Calculated properties

[LDA] ThOHI [R-3m]: volume = 19 Å³ per atom